[transition-state theory on r2SCAN+rVV10] α-cristobalite SiO2(101) with 4.9 F per nm², etch step (*O)2SiF2 + CF2(g) → (*O)SiF2-CF2-*O (CF2 inserting into the Si-O back bond; once the site has reacted with 1 HF), 1.63 nm² cell (remark: this method missed its lab check on barriers): log10 of the forward rate per vacant site (s⁻¹) from the gas at a reactant partial pressure of 1 Torr and 25 °C = -4.9, log10 of the forward rate per vacant site (s⁻¹) from the gas at a reactant partial pressure of 1 Torr and 250 °C = -2.5, log10 of the forward rate per vacant site (s⁻¹) from the gas at a reactant partial pressure of 1 Torr and 600 °C = -1.1, decadic logarithm of the barrier-crossing rate constant in s⁻¹ from the adsorbed state at 25 °C = 1.9, decadic logarithm of the barrier-crossing rate constant in s⁻¹ from the adsorbed state at 250 °C = 5.5
[transition-state theory on rev-vdW-DF2//r2SCAN+rVV10] hydrogen-terminated silicon (110) with one Si-H bond per top-layer atom, etch step (*Si)(*SiH)SiF2 + HF(g) → (*SiH)SiF3 + *SiH (HF breaking the Si-Si back bond; once the site has reacted with 1 HF), cell area 1.25 nm² (remark: r2SCAN+rVV10 missed its lab check on barriers; a higher saddle may lie on the way): log10 of the forward rate per vacant site (s⁻¹) from the gas at a reactant partial pressure of 1 Torr and 25 °C = -13.0, log10 of the forward rate per vacant site (s⁻¹) from the gas at a reactant partial pressure of 1 Torr and 250 °C = -6.3, log10 of the forward rate per vacant site (s⁻¹) from the gas at a reactant partial pressure of 1 Torr and 600 °C = -2.6, decadic logarithm of the barrier-crossing rate constant in s⁻¹ from the adsorbed state at 25 °C = -7.7, decadic logarithm of the barrier-crossing rate constant in s⁻¹ from the adsorbed state at 250 °C = 0.6